{"compound": "MgAg2I4", "space_group": "I-42m", "method": "derived from r2SCAN and from the RPA on the volume (on r2SCAN's orbitals)", "relative shrinkage in the random-phase approximation (RPA) [%]": 4.0}
{"compound": "Cs2SnI4Cl2", "space_group": "I4/mmm", "method": "derived from r2SCAN and from the RPA on the volume (on r2SCAN's orbitals)", "relative shrinkage in the random-phase approximation (RPA) [%]": 6.1}
{"compound": "AgCs4I3", "space_group": "Im-3m", "method": "derived from r2SCAN and from the RPA on the volume (on r2SCAN's orbitals)", "relative shrinkage in the random-phase approximation (RPA) [%]": 4.1}
{"compound": "AgBI4", "space_group": "I-4", "method": "derived from r2SCAN and from the RPA on the volume (on r2SCAN's orbitals)", "relative shrinkage in the random-phase approximation (RPA) [%]": 5.2}
{"compound": "CsAgI2", "space_group": "Cmc21", "method": "derived from r2SCAN and from the RPA on the volume (on r2SCAN's orbitals)", "relative shrinkage in the random-phase approximation (RPA) [%]": 5.0}
{"compound": "AgNi4Zr", "space_group": "F-43m", "method": "derived from r2SCAN and from the RPA on the volume (on r2SCAN's orbitals)", "relative shrinkage in the random-phase approximation (RPA) [%]": -1.3}
{"compound": "Ca2CN2Cl2", "space_group": "C2/m", "method": "derived from r2SCAN and from the RPA on the volume (on r2SCAN's orbitals)", "relative shrinkage in the random-phase approximation (RPA) [%]": 1.0}